First-principles data

LDA gives ScGaAl2O6 in R3 (+3.6% biaxial strain in the (10-10) plane) a cell volume per atom of 10 A^3/atom. revPBE gives CuInO2 in P3m1 (at 4 GPa) a density of states within about 0.2 eV of the Fermi energy of 0.434 states/eV per atom and an average Fermi velocity of 1.895 10⁵ m/s.